Simulation summary

Compound  Symmetry  Functional  Incompressibility [GPa]
Mg₂RuIn₃  R3̄m, rhombohedral  HISS  83